Sr3FeNb2O9 in P-3m1 was studied in r²SCAN+rVV10, where its density of states within about 0.4 eV of the Fermi level equals 0.157 states/eV per atom, its spin polarisation near the Fermi level equals -96.00 % and its largest spin moment on one atom equals 3.780 μB.

Within rVV10, CrTeBr in No. 12 is found to have a bulk modulus of 28 GPa.